SiO₂(101) (α-cristobalite, 4.9 single silanols/nm²), band of the rock of CH3 bonded to Si (the highest in wavenumber of 3 such; 3 modes per cell) at the reacting site before the step O-SiMe3* + SiH2Cl2 → O-SiH2Cl* + SiMe3Cl (earlier: SiMe3(NMe2) binds at O-H and loses NMe2 as HNMe2), A_cell = 1.6 nm² / PBEsol (remark: not checked against measurements; rough, from few k-points) / infrared band strength per cell, summed over the two in-plane axes 380 km/mol